Calculated properties

Task: estimate the HSE06 on r2SCAN geometries result for an O atom (neighbours Ga at 1.85 Å (which has 4 O), Ga at 1.86 Å (3 O), Zn at 1.99 Å (5 O); 2.97 Å from the defect) at an O vacancy holding one H (charge 0; as H on metal; the missing O was bonded to 1 Ga and 2 Zn; nearest metals Zn at 1.7 Å, Ga at 1.8 Å, Zn at 2.1 Å, Zn at 3.1 Å and Zn at 3.2 Å) in amorphous In-Ga-Zn oxide (In:Ga:Zn = 1:1:4) (remark: not checked against measurements; a learned potential made the glass; it may ionize in a larger cell; this form is never the stable one in HSE06).
Answer: oxygen-17 isotropic hyperfine coupling (HFC) -56.8 MHz, principal ¹⁷O HFCC (smallest in magnitude) -48.2 MHz, principal ¹⁷O hyperfine coupling constant of intermediate magnitude -48.5 MHz and largest-magnitude principal value of the ¹⁷O hyperfine tensor -73.5 MHz

Q: What does HISS give for S on O's site next to a vacancy of Ga in beta-Ga2O3 (space group C2/m) (on the Ga site with 4 O neighbours at a mean 1.84 Å and the O site with 4 Ga neighbours at a mean 2.01 Å, net spin 1 μB at charge +2 and 0 μB at charge +1, in a metastable form at charge +2 and +1) (remark: it has rearranged away from the named sites; one charge is never the lowest (negative U); the same atoms are lower as another defect; the host also self-traps holes; such values missed their lab check)?
A: The 0 K emission peak width (FWHM) for capture of a VBM hole by the +1 charge state is 0.55 eV.

Q: What does r2SCAN+rVV10 give for the reaction O-SiH2(NEt2)* + OH → O-SiH2(OH)* + NEt2 (ligand's substitution by a radical; following O-H* + SiH2(NEt2)2 → O-SiH2(NEt2)* + HNEt2; the grafted Si is bonded to one O of the surface) on α-cristobalite SiO₂(101) with 4.9 single Si-OH groups per nm² (1.63 nm² surface cell)?
A: The Si-O bond length of the newly formed bond in the product is 1.62 angstrom.

Q: What does rev-vdW-DF2 give for the band of the scissor of NH2 bonded to Hf (mixed with the scissor of NH2 bonded to Hf and Si; 2 modes per cell) at the reacting site after the step N-HfCl2(NH2)* + NH3 → N-HfCl(NH2)2* + HCl (earlier: HfCl4 binds at N-H and loses Cl as HCl, then NH3 replaces the grafted group's Cl with NH2, releasing HCl) on β-Si₃N₄(0001) with NH₂ and NH coverages of 6.0 and 6.0 nm⁻² (cell area 1.5 nm²) (remark: not checked against measurements; the product may have lower forms)?
A: The IR intensity per cell from the dynamic dipole normal to the surface is 27 km/mol.

Task: estimate the r2SCAN+rVV10 result for Ge dangling bond back-bonded to two Ge and one O near the GeO₂/Ge(001) interface (0.9 Å into the Ge from interface 1, total charge 0, reaction: Ge-H + NH3 → Ge-NH2 + H2) (remark: one path at one site in one model; the bonds that change differ from those named; an end point may not be fully relaxed; may include a change elsewhere in the stack; the path dips below its start; not checked against measurements).
Answer: initial state (IS) energy with the noninteracting neutral passivated defect and NH₃ gas molecule as the reference 0.21 eV

Q: What does r2SCAN+rVV10 give for the band of the bend of GeH bonded to three Ge (4 modes per cell) at the reacting site after the step B2H6(g) → BH3* + BH3(g) (at two bonded surface atoms (bare Ge and bare Ge)) on (110)-oriented germanium with hydrogen surface termination outside the reaction site (cell area 1.4 nm²) (remark: not checked against measurements; the product may have lower forms)?
A: The IR intensity per cell from the dynamic dipole normal to the surface is 1.7 km/mol.

Task: estimate the HSE result for the P_Si-Va_O complex in zircon (ZrSiO₄) (charge 0, spin 1/2, about Cs symmetry, nucleus: Zr with 7 O at 2.12 to 2.28 Å, 3.67 Å from the atom with the most spin) (remark: hardly checked against measurements for such a metal; much of the isotropic part may be the PAW potential's error; the isotropic part is numerically unsure by about 3 MHz; the orbital term is left out, and may be large; the isotropic part lacks core polarization).
Answer: ⁹¹Zr hyperfine interaction tensor eigenvalue closest to zero 3.27 MHz, intermediate-magnitude principal value of the ⁹¹Zr hyperfine tensor -5.98 MHz and zirconium-91 principal hyperfine coupling (largest in magnitude) 16.7 MHz

Q: What does rev-vdW-DF2 give for the band of the antisymmetric C-H stretch of CH3 bonded to Si (6 modes per cell) at the reacting site after the step SiMe3(NMe2) → SiMe3* + NMe2* on p(2×2)-O on Ru(0001) at a quarter monolayer in hcp hollows (cell area 1.0 nm²) (remark: the product may have lower forms)?
A: The mean bond length ⟨r⟩ of the stretching bonds is 1.103 angstrom.

Task: estimate the LAK on r2SCAN geometries result for an O atom (bonded to 1 In and 2 Ga; to 2 In and 2 Ga without the defect; 2.64 Å from the defect) at an O vacancy holding two H (charge +2; as one H on metal and a hydroxyl; the missing O was bonded to 1 In and 2 Ga; nearest metals Ga at 1.8 Å, Ga at 2.0 Å, In at 2.6 Å, In at 3.3 Å and In at 3.3 Å) in amorphous In-Ga oxide (In:Ga = 2:1) (remark: such values missed their lab check; a learned potential made the glass; includes a lasting rearrangement of the glass).
Answer: electric quadrupole coupling constant C_Q of the O-17 nucleus 3.94 MHz

Q: What does r2SCAN+rVV10 on rescaled r2SCAN geometries give for one Cl atom captured by the Ti monovacancy in tetragonal TiAlN₂ (space group No. 141) (remark: not checked against measurements; the small cell strains the interstitial, raising its energy; the lone vacancy reconstructs, with one Al atom moved from its own site to a site of Ti)?
A: The base-10 logarithm of the number of vacancies per host atom needed to bind half of the chlorine atoms at 100 °C is -24.4, the base-10 logarithm of the number of vacancies per host atom needed to bind half of the chlorine atoms at 400 °C is -13.4 and the base-10 logarithm of the number of vacancies per host atom needed to bind half of the chlorine atoms at 800 °C is -8.2.

Task: estimate the r2SCAN+rVV10 result for an initially clean α-Al₂O₃(1-102) slab in which 0.8 oxygen atoms per nm² have each been exchanged for 2 Cl (1.22 nm² surface cell).
Answer: Bader charge state (average net charge) of newly added Cl attached to 1 Al -0.85 e and average Cl–Al distance for added Cl with 1 bonded Al neighbours 2.156 angstrom

Q: What does HSE give for Re on Cd's site in zinc-blende CdTe (space group F-43m) (net spin 4 μB at charge +1 and 5 μB at charge 0, in a metastable form at charge +1) (remark: such values missed their lab check)?
A: The lattice relaxation energy in charge state +1, starting from the relaxed structure of charge state 0 is 0.31 eV, the Huang–Rhys factor on the q = +1 potential energy surface, starting from the q = 0 structure is 40, the effective vibrational quantum ħΩ at charge +1 along the generalized coordinate Q between charge states +1 and 0 is 7 meV, the lattice relaxation energy in charge state 0, starting from the relaxed structure of charge state +1 is 0.34 eV, the Huang–Rhys factor on the q = 0 potential energy surface, starting from the q = +1 structure is 43 and the effective vibrational quantum ħΩ at charge 0 along the generalized coordinate Q between charge states +1 and 0 is 7 meV.

Task: estimate the r2SCAN-D4//ωB97X-D3(BJ) result for the gas-phase reaction Ru(acac)2(CO) + cyclo[NHSiH2NHSiH2] → RuH(cyclo[NSiH2NHSiH2])(acac)2(CO) (second reactant: a molecular model of a silazane ring of two Si; surface modeled: silicon nitride; acac: acetylacetonate) (remark: not checked against measurements; a structure keeps a stray imaginary mode).
Answer: enthalpy of activation at 298 K (singlet pathway, from separated reactants) 154.0 kJ/mol

Task: estimate the r2SCAN+rVV10 result for the reaction Si-O + NH3 → Si-NH2 + H-O of one molecule with one Si-O bond in Zn₂SiO₄ in the amorphous state (local environment of one typical 1.63 Å bond: 4 O around the attacked Si, 1 Si and 2 Zn around the leaving O, whose remaining bonds make 124° and 129° with that bond) (remark: barely checked against measurements; a learned potential made the glass; other bonds change too; probably about 0.2 eV too low, to judge by coupled cluster on molecules; the search is unsure in glasses with a metal; the attacked bond doesn't fully break; counted from a lower form of the glass).
Answer: TS energy (relative to the isolated molecule and bare glass) 1.85 eV

Task: estimate the BEEF-vdW on rev-vdW-DF2 geometries result for an ordered monolayer of the silanetriol C10H7F17O3Si (O-H* + R-Si(OH)3 → O-Si(OH)2R* + H2O, R = 1H,1H,2H,2H-perfluorodecyl) on Si(111), with one OH on each top Si atom (Γ = 3.13 molecules nm⁻², 2/cell) (remark: this kind of calculation missed its lab check; such changes were mostly too negative; the silanes aren't cross-linked).
Answer: work function shift ΔΦ on coating (vacuum-level step, excluding band bending) 0.91 eV

Task: estimate the RPBE//rev-vdW-DF2 result for the reaction Al(EtCp)I2* → AlI2* + (EtCp)* on Al/Ir-terminated IrAl(110) (remark: further bonds break past the saddle).
Answer: apparent activation barrier, referenced to the gas-phase reactant -0.85 eV

Q: What does r2SCAN-D4//ωB97X-D3(BJ) give for the gas-phase dissociative ionization e⁻ + MoO2Cl(NMe2) → MoO2Cl + NMe2⁺ (rearranged) + 2 e⁻ (remark: not checked against measurements)?
A: The 0 K thermochemical limit for the reaction is 9.62 eV.

Q: What does LAK on r2SCAN geometries give for an O atom (bonded to 1 In and 3 Ga at 1.86 to 2.40 Å) in a-InGaO (In:Ga = 1:5) (quenched sample no. 7, free of defects) (remark: such values missed their lab check; a learned potential made the glass; the sign means little, as η is near 1)?
A: The electric quadrupole coupling constant C_Q of the O-17 nucleus is 2.43 MHz.

Q: What does PW6B95-D3(BJ)//ωB97X-D3(BJ) (ωB97X-V for some structures) give for RuCl₄ + H₂O → RuH(OH)Cl₄ (gas phase, oxidative addition) (remark: the same calculation in ωB97M-V missed its lab check on transition metals' reaction enthalpies; a ground state's spin is unsure; a structure keeps a stray imaginary mode; spin-contaminated; a species has a lower, rearranged form; the path may end in a higher isomer of the product)?
A: The reaction enthalpy ΔHr (298 K) is 263.4 kJ/mol.

Q: What does LAK on r2SCAN geometries give for an O atom (bonded to 2 In and 1 Zn; 3.98 Å from the defect) at interstitial H (charge -1; as H on metal; nearest metals In at 1.9 Å, In at 2.0 Å, In at 2.9 Å, Zn at 3.1 Å and Zn at 3.4 Å) in amorphous In-Zn oxide (In:Zn = 5:1) (remark: such values missed their lab check; a learned potential made the glass; usually not the lowest form at this charge)?
A: The electric quadrupole coupling constant C_Q of the O-17 nucleus is 2.68 MHz.

Q: What does LAK on r2SCAN geometries give for a Ga atom (bonded to 4 O; 3.45 Å from the defect) at an O vacancy holding two H (charge 0; as two H on metals; the missing O was bonded to 3 Ga; nearest metals Ga at 1.7 Å, Ga at 1.9 Å, Ga at 2.1 Å, Zn at 2.9 Å and Ga at 3.0 Å) in a-GaZnO (Ga:Zn = 5:1) (remark: such values missed their lab check; a learned potential made the glass)?
A: The ⁷¹Ga C_Q is 19.3 MHz.

Q: What does RPBE ΔSCF on r2SCAN+rVV10 geometries give for an S atom (bonded to 4 Mo of the surface) of reacted SF4 (split into S (on Mo) and 4 × F (on Mo)) on bare Mo(110) (coverage 0.89 per nm²) (remark: not checked against measurements; other products may be lower)?
A: The shift in S 2p3/2 core ionisation energy (binding energy plus adsorbate-free surface work function) relative to sulfur attached to 4 F in SF₄ gas is -10.87 eV.

Q: What does r2SCAN ΔSCF on HSE06 geometries give for an In atom (bonded to 4 O at 2.07 to 2.25 Å; 2.3 Å from the defect's centre; 5.9 Å into the amorphous InGaZnO4 from the other interface) at an O vacancy (charge +2; 6.4 Å into the amorphous InGaZnO4 from the interface) in a stack of amorphous Al2O3 on amorphous InGaZnO4 (remark: atoms' shifts narrowly missed their lab check; one small model of the interface; includes a wider rearrangement of the stack; atoms move off their sites; the defect has rebonded away from its first site)?
A: The In 3d core-level shift relative to the same atom in the defect-free structure is 0.87 eV.

Q: What does ωB97M-V with measured sublimation enthalpies give for the reaction Ir(acac)3(g) + 11 HCOOH(g) → Ir(s) + 2 CO2(g) + 24 CO(g) + 43/2 H2(g) (acac: acetylacetonate) (remark: this method missed its lab check)?
A: The reaction enthalpy ΔH at T = 298 K is 20.02 eV.